Simulation summary

formula & symmetry & system & method & calculated Eg [eV] \\
\hline
Ruddlesden–Popper Li2Nb2O7Sr & I4/mmm & under biaxial strain of +2% in the (001) plane & GGA-PBE & 1.60 \\
ordered Na0.75Li0.25S & P-3m1 & under biaxial strain of +1.2% in the (0001) plane & GGA-PBE & 1.31 \\
AuI & P42/ncm & - & optB88-vdW & 1.16 \\
ordered W0.5Mo0.5Se1.25Te0.75 & P3m1 & - & r2SCAN+rVV10 & 0.17 \\